Simulation summary

Calculations on the gas-phase formation of Ir(NH₂)₂F₄ and HF from Ir(NH₂)F₅ and NH₃ by protonolysis with ωB97X-D3(BJ) yield a Ir-F distance (reacting bond in the first reactant) of 1.86 Å, a Ir-F Mayer bond order (reacting bond in the first reactant) of 0.86, a Hirshfeld charge on the Ir in the first reactant of 0.74 e, a H-N distance (reacting bond in the second reactant) of 1.01 Å and a H-N Mayer bond order (reacting bond in the second reactant) of 1.00.